Simulation summary

HgZn2SSe2 in Cm, no. 8 by HSE => volume 23.9 Å³/atom
Zr6RuIn in R-3, (10-10) surface, 7.0 Å film by HSE (remark: doubtful: it includes the strain energy of another functional's geometry) => surface energy 1.72 J/m2
sodium tin bromide in Cmc21, no. 36, atomically thin sheet, 2 monolayers by HISS => calculated smallest direct gap 3.462 eV, hole mass (harmonic mean over directions) 0.963 m_e
intermetallic Ta2NbW5 in P-4m2, no. 115, Ti substitutional on Nb, 1 out of 4 by r²SCAN+SOC (remark: doubtful: it includes the strain energy of another functional's geometry) => substitution energy 0.14 eV